Task: estimate the HSE06 on r2SCAN geometries result for a Zn atom (bonded to 4 O; 2.64 Å from the defect) at two interstitial H from a split H2 (charge 0; as one H on metal and a hydroxyl; the metals nearest to either H are Zn at 1.6 Å, Zn at 2.4 Å, In at 2.5 Å, Zn at 2.6 Å and In at 2.7 Å) in amorphous ternary oxide containing indium and zinc in a mole ratio of 2 to 1 (remark: such values missed their lab check; a learned potential made the glass).
Answer: C_Q (e²qQ/h) of ⁶⁷Zn 41.9 MHz

Q: What does LAK on r2SCAN geometries give for a Zn atom (bonded to 4 O; 3.28 Å from the defect) at interstitial H (charge -1; as a hydroxyl; nearest metals Ga at 2.4 Å, Zn at 2.5 Å, Zn at 2.5 Å, Ga at 2.8 Å and Ga at 3.0 Å) in amorphous ternary oxide containing gallium and zinc in a mole ratio of 1 to 1 (remark: such values missed their lab check; a learned potential made the glass; metals trap two of the electrons)?
A: The C_Q (e²qQ/h) of ⁶⁷Zn is 33.7 MHz.

Task: estimate the r²SCAN result for a Zn atom (bonded to 4 O; 3.32 Å from the defect) at an O vacancy holding one H (charge -1; as H on metal; the missing O was bonded to 2 In and 2 Zn; nearest metals Zn at 1.8 Å, Zn at 2.0 Å, In at 2.3 Å, In at 2.7 Å and Zn at 3.4 Å) in amorphous In-Zn oxide (In:Zn = 1:5) (remark: such values missed their lab check; a learned potential made the glass; it may ionize in a larger cell; metals trap two of the electrons, and in HSE06 such forms are almost never as stable as charge +1).
Answer: C_Q (e²qQ/h) of ⁶⁷Zn 30.7 MHz and electric field gradient asymmetry parameter 0.46

Q: What does r²SCAN give for a Zn atom (bonded to 4 O; 3.85 Å from the defect) at an O vacancy holding two H (charge +2; as one H on metal and a hydroxyl; the missing O was bonded to 2 In, 1 Ga and 1 Zn; nearest metals Zn at 2.0 Å, In at 2.2 Å, In at 2.3 Å, Ga at 2.5 Å and In at 3.4 Å) in amorphous phase of In-Ga-Zn-O with 1:2:1 cation stoichiometry (remark: such values missed their lab check; a learned potential made the glass)?
A: The C_Q (e²qQ/h) of ⁶⁷Zn is 14.7 MHz and the electric field gradient asymmetry parameter is 0.85.